[PBEsol ΔSCF on r2SCAN geometries] ordered Hf0.5Zr0.5O2 (No. 7), Y–N defect pair (Y(Hf)–N(O)), polar orthorhombic phase, Hf and Zr in alternate (001) planes, charge +2, on the O site with 2 Zr at 2.04 to 2.16 Å and 1 Hf at 2.13 Å, atom: Y with 7 O at 2.14 to 2.98 Å, part of the defect (remark: such values missed their lab check, which had only other elements): Y 3d core-level shift with respect to Y_Hf in the -1 charge state = 0.70 eV